Calculated properties

formula  space group  case  functional  result
LiMgInO$_{3}$ (010)  Imm2  4.3 Å film  HSE06  calculated smallest valence-to-conduction band gap at the same k-point 3.504 eV
Ta$_{6}$W$_{5}$Al  C2/m  neutral tantalum-site vacancy (V$_{Ta}$) (next to 2 Al, 6 Ta and 6 W), 24-atom cell, from the pure elements  PET-MAD-S 1.6 (machine-learned potential)  energy of formation 3.75 eV
CaMg$_{5}$Y$_{4}$ (110)  P4/mmm  10.7 Å film  HSE06  electronic DOS in a window of about ±0.2 eV centered on the Fermi energy 0.846 states/eV per atom
La$_{3}$Au$_{3}$AsP$_{2}$H$_{3}$  R3  -  PET-OMat-S+D3(BJ) (machine-learned potential)  atomic volume 17.5 A^3/atom